Computed values

Formula, Symmetry, System, Theory, Result
bixbyite indium(III) oxide, Ia-3, "substitutional P on the O site (P_O), q = +1, P displaced from the lattice site after relaxation", PBEsol, P–In distance (4th nearest In among the neighbors of P and of its original site) 3.27 Å; k_stretch(P–In) for the 4th closest In to P among those adjacent to it or to its initial site 0.3 eV/Å²
InP (indium phosphide), -, -, PBEsol, interatomic separation r(P-In) for the 4 In atoms closest to P 2.57 Å; radial force constant kr between P and each of its 4 nearest In neighbours 5.6 eV/Å²